DFT results

Crystal; Space group; System; Functional; Remark; Result
ZnTe (zinc telluride); -; Ni on the Zn site (NiZn), 1/27 substitution; r2SCAN+rVV10; -; "net magnetic moment of the simulation cell (spin only) 2 μ_B; maximum site-projected spin moment 1.129 μ_B"
Cu2ZnSnS4; Pmn21; Br substituting for S (site 1 of 3), 1 in 16; DFT (r2SCAN); -; "net magnetic moment of the simulation cell (spin only) 0.986 μ_B; maximum site-projected spin moment 0.159 μ_B"
Sc3LaO6; R3; Zr on the La site (ZrLa), 1/4 substitution; DFT (r2SCAN); -; "net magnetic moment of the simulation cell (spin only) 1 μ_B; maximum site-projected spin moment 0.302 μ_B"
ZrPbSc2O6; Pmn2_1; F on the O site (FO) (site 1 of 4), 1/24 substitution; r2SCAN+rVV10; -; "net magnetic moment of the simulation cell (spin only) 1 μ_B; maximum site-projected spin moment 0.198 μ_B"
HfBa6O8; Fm-3m; neutral Ba self-interstitial (Ba(i)), simulation box of 30 atoms; hybrid DFT (HSE06); doubtful; "net magnetic moment of the simulation cell (spin only) 0.500 μ_B; maximum site-projected spin moment 0.100 μ_B"
Co7Rh2Ir5; P3m1; Pt on the Co site (PtCo) (site 6 of 7), 14.3% Pt doping; TPSS; doubtful; net magnetic moment of the simulation cell (spin only) 12.66 μ_B
MgTa2O6; P42/mnm; Re substituting for Ta, 1 in 8; DFT (LDA); -; "net magnetic moment of the simulation cell (spin only) 1.999 μ_B; maximum site-projected spin moment 1.401 μ_B"
AgH4WNS4; I-4; Se on the N site (SeN), 1/4 substitution; vdW-DF; -; "net magnetic moment of the simulation cell (spin only) 1 μ_B; maximum site-projected spin moment 0.432 μ_B"
ZrMgNa2Se4; P2/m; neutral Mg monovacancy (VMg), simulation box of 32 atoms; DFT (r2SCAN); doubtful; "net magnetic moment of the simulation cell (spin only) 0.490 μ_B; maximum site-projected spin moment 0.058 μ_B"
Y2Mg3Si3N8; Pm; neutral Y self-interstitial (Y(i)), simulation box of 32 atoms; WC; doubtful; "net magnetic moment of the simulation cell (spin only) 0.000 μ_B; maximum site-projected spin moment 0.000 μ_B"
Ge (germanium); P-3m1; Rh at a substitutional site (RhGe), 1/36 substitution; DFT (r2SCAN); doubtful; "net magnetic moment of the simulation cell (spin only) 0.250 μ_B; maximum site-projected spin moment 0.064 μ_B"
RhHgF6; R-3; neutral Rh self-interstitial (Rh(i)), simulation box of 32 atoms; r2SCAN+rVV10; -; "net magnetic moment of the simulation cell (spin only) 1 μ_B; maximum site-projected spin moment 0.208 μ_B"
Ba2CoWO6; Fm-3m; N substituting for O, 16.7% N; HSEsol; -; "net magnetic moment of the simulation cell (spin only) 2.002 μ_B; maximum site-projected spin moment 1.661 μ_B"
Nb2SrBa3O9; P-3m1; Cl on the O site (ClO) (6-fold site), 1/18 substitution; DFT (LDA); doubtful; "net magnetic moment of the simulation cell (spin only) 0.037 μ_B; maximum site-projected spin moment 0.011 μ_B"
Ti3GeO8; P-4m2; neutral Ge monovacancy (VGe), simulation box of 48 atoms; DFT (PBEsol); -; "net magnetic moment of the simulation cell (spin only) 4 μ_B; maximum site-projected spin moment 0.617 μ_B"
hexagonal mercury(II) oxide; -; Co on the Hg site (CoHg), 16.7% Co doping; optPBE-vdW; -; "net magnetic moment of the simulation cell (spin only) 3.045 μ_B; maximum site-projected spin moment 2.541 μ_B"